First-principles data

## Zr4NiSn (I422)
HSE06 hybrid DFT results
calculated band gap: 0.00 eV